The (010) facet of PdZn₅ (space group Amm2) (film 5.6 angstroms in thickness) was studied in DFT-HSE06 (remark: doubtful: it includes the strain energy of another functional's geometry), where its E_surf equals 0.92 J m-2.

Within SevenNet-l3i5 (machine-learned potential), the (100) surface of Ag5F3Br2 (space group C2/m) (5.1 Å film) is found to have an E_surf of 0.22 J m-2.

The (100) facet of TiTa₂Nb₂ (space group C2/m) (film 6.7 angstroms in thickness) was studied in HISS (remark: doubtful: it includes the strain energy of another functional's geometry), where its E_surf equals 3.14 J m-2.

The (10-11) facet of Ca₄Ag₂Ga (space group R-3m) (film 13.1 angstroms in thickness) was studied in DFT-PBEsol, where its E_surf equals 0.72 J m-2.

The (110) facet of FrRbMnF₆ (space group F-43m) (film 12.5 angstroms in thickness) was studied in r²SCAN+rVV10 (remark: doubtful: it includes the strain energy of another functional's geometry), where its E_surf equals 0.20 J m-2.

The (11-20) facet of Pt₄Cu₃Al₃ (space group P3m1) (film 4.2 angstroms in thickness) was studied in DFT-HSE06 (remark: doubtful: it includes the strain energy of another functional's geometry), where its E_surf equals 1.32 J m-2.

The (10-10) facet of Hf₆AlAs₂ (space group P-62m) (film 18.8 angstroms in thickness) was studied in DFT-HSE06 (remark: doubtful: it includes the strain energy of another functional's geometry), where its E_surf equals 1.86 J m-2.

The (11-20) surface of IrCo3 (space group P-6m2) (3.9 Å film) was studied in DFT-PBEsol, where its E_surf equals 2.91 J m-2.

The (110) facet of Mn₄CuAl₅ (space group P4/mmm) (film 3.9 angstroms in thickness) was studied in DFT-r2SCAN (remark: doubtful), where its E_surf equals 1.60 J m-2.

Within MACE-MPA-0 (machine-learned potential), the (100) facet of Ta₂RuPt (space group I4/mmm) (film 6.1 angstroms in thickness) is found to have an E_surf of 2.71 J m-2.

The (110) facet of VCr (space group Imma) (film 9.4 angstroms in thickness) was studied in vdW-DF-cx (remark: doubtful: it includes the strain energy of another functional's geometry), where its E_surf equals 3.61 J m-2.

Within HSE12s, the (11-20) facet of Au₂Sb (space group P6₃/mmc) (film 10.4 angstroms in thickness) (remark: doubtful: it includes the strain energy of another functional's geometry) is found to have an E_surf of 0.73 J m-2.

Within DFT-r2SCAN, the (010) facet of NbPtGe (space group P2₁/m) (film 3.9 angstroms in thickness) is found to have an E_surf of 1.72 J m-2.

The (110) facet of Ta₄W₃Mo₄ (space group C2/m) (film 13.3 angstroms in thickness) was studied in MACE-MPA-0 (machine-learned potential), where its E_surf equals 3.06 J m-2.

Within DFT-r2SCAN, the (110) facet of RuCuAl₃ (space group I4mm) (film 4.4 angstroms in thickness) is found to have an E_surf of 1.46 J m-2.

Within DFT-HSE06, the (001) facet of Ti₂CrCN₂ (space group Immm) (film 13.3 angstroms in thickness) (remark: doubtful: it includes the strain energy of another functional's geometry) is found to have an E_surf of 2.91 J m-2.

The (11-20) surface of Ca4PdAu2Ag (space group R-3m) (10.1 Å film) was studied in DFT-HSE06 (remark: doubtful: it includes the strain energy of another functional's geometry), where its E_surf equals 0.58 J m-2.

The (11-20) surface of Fe5Si (space group P-3m1) (3.9 Å film) was studied in PBEsol+SOC, where its E_surf equals 2.68 J m-2.

The (11-20) facet of Sc₂Zr₃Zn₂ (space group R3m) (film 11.9 angstroms in thickness) was studied in HSE03 (remark: doubtful: it includes the strain energy of another functional's geometry), where its E_surf equals 1.55 J m-2.

The (100) facet of BaCuSe₂ (space group P4/nmm) (film 9.1 angstroms in thickness) was studied in rev-vdW-DF2 (remark: doubtful: it includes the strain energy of another functional's geometry), where its E_surf equals 0.64 J m-2.

Within DFT-r2SCAN, the (010) facet of VCoGe (space group Pnma) (film 7.3 angstroms in thickness) is found to have an E_surf of 2.45 J m-2.

Within EAM (force field), the (110) surface of CoNiCu (space group P4mm) (3.5 Å film) is found to have an E_surf of 1.87 J m-2.

The (10-10) surface of D019 WIr3 (space group P63/mmc) (9.5 Å film) was studied in DFT-PBEsol, where its E_surf equals 3.34 J m-2.

The (11-20) facet of PdAuSnBi (space group P3m1) (film 4.3 angstroms in thickness) was studied in SCAN+rVV10 (remark: doubtful: it includes the strain energy of another functional's geometry), where its E_surf equals 0.75 J m-2.

The (10-11) surface of ZnIr2Sn2 (space group P-3m1) (12.4 Å film) was studied in DFT-PBEsol, where its E_surf equals 1.20 J m-2.

Within HSEsol, the (001) surface of Tl2WCl4Br2 (space group C2/m) (11.4 Å film) (remark: doubtful: it includes the strain energy of another functional's geometry) is found to have an E_surf of 0.00 J m-2.

Within DFT-PBEsol, the (010) surface of GeSi2O6 (space group C2/c) (11.1 Å film) is found to have an E_surf of 1.91 J m-2.

The (100) facet of LuCuAs₂ (space group P4/nmm) (film 5.7 angstroms in thickness) was studied in vdW-DF (remark: doubtful: it includes the strain energy of another functional's geometry), where its E_surf equals 1.14 J m-2.

Within r²SCAN+SOC, the (110) surface of Nb2W2Mo (space group Fmm2) (9.1 Å film) (remark: doubtful: it includes the strain energy of another functional's geometry) is found to have an E_surf of 3.15 J m-2.

Within PET-OMat-S (machine-learned potential), the (10-10) facet of Ag₂Cr₂TiSe₆ (space group P-31m) (film 16.3 angstroms in thickness) is found to have an E_surf of 0.43 J m-2.

The (010) facet of Au₄CuGa (space group Cmmm) (film 10.9 angstroms in thickness) was studied in vdW-DF-C09 (remark: doubtful: it includes the strain energy of another functional's geometry), where its E_surf equals 1.39 J m-2.

The (001) facet of Pt₂Cu₅ (space group C2/c) (film 10.2 angstroms in thickness) was studied in PET-OMat-S (machine-learned potential), where its E_surf equals 1.86 J m-2.